DFT results

BiSbSeTe$_2$ [#12], atomically thin sheet, 2-layer by PBE+D3 -> VBM depth below vacuum 5.0 eV
AgBiOCl2 [Cmcm] by r²SCAN+D3(BJ) -> lattice parameter a 3.606 Å, lattice parameter b 13.41 Å, unit-cell parameter c 8.643 Å, ρ 6.415 g/cc, mean NN distance 2.462 Å, mean interlayer d-spacing 6.707 Å
wurtzite gallium phosphide, (10$\bar{1}$0) face, 13.5 Å slab by HSE06@PBE -> VBM depth below vacuum 5.7 eV; vs measured: GaP (F-43m): ionisation energy = 6 eV (approximate)
K$_2$MgCl$_4$ [#139], (100) face, 7.4 Å slab by PBE+D3(BJ) -> electron affinity 1.9 eV
beta-gallium oxide by HSE06 hybrid DFT -> calculated maximum gap around the Fermi energy 4.106 eV, calculated highest occupied to lowest unoccupied eigenvalue gap 4.106 eV; vs measured: band gap = 4.9 eV (direct)
barium iron niobate (Ba$_2$FeNbO$_6$) [#38], V$_{O}^{0}$ (next to 1 Nb), supercell size: 30 atoms by r²SCAN+rVV10 (remark: not the ground state) -> average DOS within approximately ±0.4 eV of the Fermi level 0.182 states/eV per atom, spin polarization near the Fermi level -55.53 %, net μ$_{spin}$ per cell 11.91 μ_B, maximum local spin moment 3.587 μ_B
B2 CoFe [#221], (110) face, 16.1 Å slab by r2SCAN meta-GGA -> net magnetic moment μ 2.4 μ_B/atom
MnFeNi [#156], (11$\bar{2}$0) face, 6.1 Å slab by GGA-PBEsol (remark: doubtful) -> work function 4.5 eV
AlInGaPSb$_2$ [#4] by DFT-LDA -> calculated highest occupied to lowest unoccupied eigenvalue gap 0.075 eV
Pt$_2$GeSi [#31], (100) face, 3.7 Å slab by PET-OMAD-S (machine-learned potential) -> surface formation energy 1.2 J m⁻²
TaTi$_3$Si$_4$ [#47], Ge$_{Si}$ (site 2 of 2), 1-in-16 replacement by GGA-PBE -> average DOS within approximately ±0.4 eV of the Fermi level 0.583 states/eV per atom
Hf$_3$ZrN$_4$ [#47] by optB88-vdW (remark: doubtful: it includes the strain energy of another functional's geometry) -> formation enthalpy -2.1 eV per atom
Sr$_2$SeS [#123] by MACE-MPA-0+D3(BJ) (machine-learned potential) -> atomic volume 29 A^3/atom
LiOH [P4/nmm], sheet, 2 layers by DFT-LDA -> energy of cleavage 0.3 J m⁻²
Pt10PbSnSi2 [Pmmm], neutral Sn-on-Si antisite, 28-atom cell, from the pure elements by GGA-PBEsol -> ΔE$_f$ 2.2 eV
PdSe2 [Pa-3], (111) surface, 3.7 Å film by GGA-PBE -> average DOS within approximately ±0.2 eV of the Fermi level 0.565 states/eV per atom
Hg2Zn2Se2TeS [R3m] by Stillinger-Weber (force field) (remark: doubtful: the cell and its end members may not have kept one structure) -> alloy formation enthalpy from the R3m parent compounds HgZnSeTe and HgZnSeS 17.05 meV/atom
ScAgGe [#189], (10$\bar{1}$0) face, 15.7 Å slab by rev-vdW-DF2 -> work function 4.4 eV
MgCd$_3$Zn$_2$O$_6$ [#156] by r2SCAN meta-GGA -> lattice parameter a 3.407 Å, unit-cell parameter c 16.81 Å
Ag$_2$Bi$_2$SeS$_3$ [#166] by PET-OMat-S (machine-learned potential) -> shear modulus (VRH average) 14.56 GPa, isotropic Young's modulus in the Voigt–Reuss–Hill (VRH) scheme 40.25 GPa, elastic tensor component C$_{11}$ 90.39 GPa, elastic tensor component C$_{12}$ 48.53 GPa, elastic tensor component C$_{13}$ 43.51 GPa, elastic tensor component C$_{33}$ 66.91 GPa
PbSeO3 [P21/m] by r²SCAN+rVV10 -> calculated band gap E$_g$ 3.3 eV; vs measured: band gap = 3.17 eV
HfZrS$_4$ [#12], atomically thin sheet, 2-layer by PBE+D3(BJ) -> calculated band gap E$_g$ 1.0 eV
Ga$_3$AlP$_4$ [#38], Pb$_{Ga}$ (site 2 of 2), 1-in-12 replacement by GGA-PBEsol (remark: doubtful: it includes the strain energy of another functional's geometry) -> energy of substitution 2.2 eV
InGaNAs [#6] by SevenNet-l3i5 (machine-learned potential) -> atomic volume 19 A^3/atom